Calculated properties

## reaction SiH2Cl2* → SiHCl2* + H* on Si-terminated CoSi2(111) precovered with 3.4 acac per nm², 1.49 nm² cell, acac: acetylacetonate
RPBE//rev-vdW-DF2 results
remark: the surface itself rearranges; the layer rearranges into a lower form than its reference; an adsorbed state may be short-lived; the layer has a lower arrangement that the search missed; counts from the reactant's rearranged layer; the top may be too high, as its layer is in a higher form than the reactant's; the reactant is unbound in this method, so this means little
forward barrier Ea,fwd, referenced to the adsorbed reactant: 2.23 eV

## β-Si3N4 (P63/m), complex formed by a germanium-for-silicon substitution and a magnesium-for-silicon substitution, charge -1, spin 1/2, about Cs symmetry, nucleus: Si with 4 N at 1.73 to 1.74 Å, 3.31 Å from the atom with the most spin, mean of 2 alike
hybrid DFT (HSE06) results
remark: the isotropic part lacks core polarization
²⁹Si A-tensor principal component of least magnitude: 1.87 MHz
median-magnitude eigenvalue of A(²⁹Si): 3.53 MHz
²⁹Si HF tensor principal value Aii (largest in magnitude): 3.65 MHz

## one Ga atom on free-standing monolayer 1H-WS2 with O in place of one S of the upper face, where it lands from above
r2SCAN+rVV10 results
remark: this method missed its lab check
h above the central plane of the sheet: 3.03 Å

## hfacH* → hfac* + H* on Rh(100), Hhfac: hexafluoroacetylacetone (enol), hfac: hexafluoroacetylacetonate
harmonic transition-state theory on optB88-vdW//rev-vdW-DF2 results
remark: the same calculation in rev-vdW-DF2 missed its lab check on barriers
log10(kf/s⁻¹) at 200 °C: 5.4
log10(kf/s⁻¹) at 300 °C: 6.8
log10(kf/s⁻¹) at 400 °C: 7.9
log10 of the reverse rate coefficient in s⁻¹ per surface site at 300 °C, for unit coverages of the reacting species: 5.1
log10 of the reaction probability per gas-surface collision at 300 °C: 0.0

## interstitial Si near the interface of SiO2 on Si3N4, 6.6 Å into the amorphous Si3N4 from interface 2, bonded to 4 N at charge +4, bonded to 1 H + 2 N + 1 Si at charge -2
DFT (r2SCAN) results
remark: one site in one model; a metastable level in HSE06; the glass itself may hold the carrier; includes a wider rearrangement of the stack; its rebonding leaves an atom further out short of a bond; the defect moves or rebonds away from this site; not converged with the cell's size; the same calculation in HSE06 missed its lab check
ε(+4/+3) − E_VBM, a-Si3N4: 0.53 eV

## F on N's site near the interface of Al2O3 on GaN(0001), 6.2 Å into the GaN from interface 1, the Ga face, (0001), of GaN against Al2O3
hybrid DFT (HSE06) results
remark: one site in one model; a metastable level; this method missed its lab check
(+2/+1) charge transition level above the VBM of GaN: 2.85 eV
(+1/0) charge transition level above the VBM of GaN: 2.40 eV

## amorphous indium zinc oxide with an atomic In:Zn ratio of 1:3, In atom (bonded to 6 O; to 5 O without the defect; 2.70 Å from the defect) at interstitial H (charge -1; as a hydroxyl; nearest metals In at 2.6 Å, Zn at 2.7 Å, In at 2.7 Å, Zn at 2.9 Å and Zn at 2.9 Å)
HSE06 on r2SCAN geometries results
remark: such values missed their lab check, which had only other elements; a learned potential made the glass; it may ionize in a larger cell; metals trap two of the electrons, and in HSE06 such forms are almost never as stable as charge +1; includes a lasting rearrangement of the glass; the sign means little, as η is near 1
C_Q (e²qQ/h) of ¹¹⁵In: -189 MHz

## amorphous indium zinc oxide with an atomic In:Zn ratio of 1:5, O atom (bonded to 1 In and 3 Zn; to 1 In and 2 Zn without the defect; 3.57 Å from the defect) at an O vacancy (charge 0; the missing O was bonded to 2 In and 2 Zn; nearest metals Zn at 1.7 Å, In at 1.9 Å, In at 2.3 Å, Zn at 2.3 Å and Zn at 2.9 Å)
HSE06 on r2SCAN geometries results
remark: such values missed their lab check; a learned potential made the glass; it may ionize in a larger cell
¹⁷O QCC (C_Q): 3.35 MHz

## the gas-phase dissociation MnCp(C2H4)(CO)2 → MnCp(C2H4)(CO) + CO
B2GP-PLYP-D3(BJ)//ωB97X-D3(BJ) results
remark: not checked against measurements; the double hybrid and the other functionals disagree; a ground state's spin is unsure; spin-contaminated
energy required to break the bond at T = 0 K: 2.89 eV

## fluorinated monoclinic HfO2(-111), with 18.3 F per nm², top Hf atom (originally bonded to 6 F; already out on the surface, 6.3 Å from its lattice site) carrying 1 C2H5 (the surface has 1 F fewer), in a rebuilt form of the surface, 1.31 nm² cell
r2SCAN+rVV10 results
remark: the surface has many rebuilt forms, and lower ones may exist; the surface is metastable, as it has a lower form
Bader charge of the Hf atom: 2.70 e
sum of the Bader charges of the ligands: -0.49 e
outward shift of the Hf atom: 0.05 Å
shortest surface bond of the Hf atom: 2.18 Å
residual coordination number of the Hf atom to the surface: 3

## TiCl4* → TiCl3* + Cl* step on Al-terminated Al3Ti(110) at a CH3CH(CH2)CH3 precoverage of 3.6 nm⁻², surface cell area 1.4 nm²
harmonic transition-state theory on RPBE//rev-vdW-DF2 results
remark: the layer rearranges into a higher form than its reference, and a lower one may exist; getting through the layer probably has a higher barrier; may be too fast, as any rise to the separated fragments isn't counted; the reactant is unbound in this method, so this means little
log10(kf/s⁻¹) at 200 °C: -15.8
log10(kf/s⁻¹) at 300 °C: -11.3
log10(kf/s⁻¹) at 400 °C: -8.1

## α-cristobalite SiO2(101) with 4.9 Q3 silanols (single Si-OH) per nm², reaction O-Cu(dmap)* + N2H4 → O-Cu(NHNH2)* + Hdmap (co-reactant's ligand exchange; following O-H* + Cu(dmap)2 → O-Cu(dmap)* + Hdmap; the grafted Cu is bonded to one O and one OH of the surface; dmap = 1-dimethylamino-2-propoxo), 1.63 nm² surface cell
RPBE//r2SCAN+rVV10 results
remark: r2SCAN+rVV10 missed its lab check on barriers; a lower path may exist; the reference surface relaxed to a lower form
Ea from the adsorbed state: 0.74 eV
transition-state energy relative to the separated reactants: 0.36 eV
energy barrier of the reverse surface reaction, from adsorbed products: 0.38 eV
ΔE‡_overall, largest rise from any state to a subsequent one, desorption step included: 0.74 eV